First-principles data

When Ti3 cluster adsorbed on clean RuAl(110) (lowest-energy isomer identified, without surface reaction) is calculated with PBEsol (remark: the same calculation in r2SCAN+rVV10 missed its lab check), the energy released per atom when isolated adatoms aggregate into the cluster (positive if exothermic) is -0.23 eV, the energy cost of splitting off one atom as an isolated adatom is -0.46 eV, the E_form per atom (vs. bulk metal) is -0.52 eV and the Eb/n relative to isolated gas-phase atoms (positive = bound) is 6.34 eV.

When an O atom (bonded to 1 In and 3 Zn at 1.93 to 2.10 Å) in amorphous indium zinc oxide with an atomic In:Zn ratio of 1:5 (quenched, defect-free, sample ID 6) is calculated with HSE06 on r²SCAN geometries (remark: such values missed their lab check; a learned potential made the glass), the electric quadrupole coupling constant C_Q of the O-17 nucleus is 2.66 MHz.

When one nitrogen atom introduced into the amorphous TiN structure (one model cell, saddle point controlling the easiest unbounded migration path, neighbouring N (1.72 Å) and Ti (1.92, 2.04, 2.14 Å), no ZPE) is calculated with PBEsol on rescaled r²SCAN geometries (remark: not checked against measurements; a most stable site has a host atom moved to another place, and a lower one may have been missed; exchange with the host's own atoms wasn't searched, and may be easier; for H in metallic glasses such barriers are mostly above the measured ones; a learned potential made the glass), the Ea,diff is 3.08 eV.

We ran r2SCAN on Cl on Se's site next to interstitial H in zinc-blende ZnSe (space group F-43m) (charge 0, C2v symmetry, local vibrational mode: the highest of 4, an asymmetric Zn-H-Zn stretch) and found that its proportion of the vibrational mode's kinetic energy localised on the hydrogen of the defect is 0.99 and its displacement angle θ relative to ⟨110⟩ (defect H) is 0 deg.